Simulation summary

Q: What does HSE06+SOC give for holes in CdS in P63mc?
A: The Seebeck coefficient (1e+18 cm⁻³ doping, 900 K) is 729 μV K⁻¹, the Seebeck coefficient (1e+19 cm⁻³ doping, 900 K) is 531 μV K⁻¹ and the Seebeck coefficient (1e+20 cm⁻³ doping, 900 K) is 335 μV K⁻¹.

Q: What does HSE06+SOC give for p-type carriers in ZnBi$_{2}$F$_{8}$ in C2/m?
A: The Seebeck coefficient (1e+18 cm⁻³ doping, 900 K) is 767 μV K⁻¹, the Seebeck coefficient (1e+19 cm⁻³ doping, 900 K) is 569 μV K⁻¹, the Seebeck coefficient (1e+20 cm⁻³ doping, 900 K) is 371 μV K⁻¹ and the Seebeck coefficient (1e+21 cm⁻³ doping, 900 K) is 177 μV K⁻¹.

Q: What does HSE06+SOC give for p-type carriers in BiLi$_{6}$KO$_{6}$ in R$\bar{3}$m?
A: The Seebeck coefficient (1e+18 cm⁻³ doping, 900 K) is 825 μV K⁻¹, the Seebeck coefficient (1e+19 cm⁻³ doping, 900 K) is 626 μV K⁻¹, the Seebeck coefficient (1e+20 cm⁻³ doping, 900 K) is 428 μV K⁻¹ and the Seebeck coefficient (1e+21 cm⁻³ doping, 900 K) is 230 μV K⁻¹.

Task: estimate the r²SCAN+SOC result for electrons in MoNiP2 in P63/mmc (remark: The undoped crystal's own electrons and holes change the coefficient by 10 μV/K or more up to 10²¹ per cm³ at 300 K, up to 10²¹ at 600 K and up to 10²¹ at 900 K, and the second set's often at heavier doping and lower temperature too. Those values hang on the overlap, and on giving electrons and holes the same relaxation time. r2SCAN can close a real gap. HSE06 gives these bands no gap).
Answer: Seebeck coefficient (1e+18 cm⁻³ doping, 900 K) -5 μV K⁻¹, Seebeck coefficient (1e+19 cm⁻³ doping, 900 K) -5 μV K⁻¹ and Seebeck coefficient (1e+21 cm⁻³ doping, 900 K) -9 μV K⁻¹